{"compound": "CuS", "space_group": "R-3m", "system": "start: r²SCAN", "method": "G0W0 from r²SCAN", "τ_h at 2 eV (G₀W₀) [fs]": 2.1, "hot-hole inelastic mean free path λ_h at 2 eV from one-shot GW [nm]": 0.3, "electron IMFP at 5 eV (G0W0) [nm]": 2.0}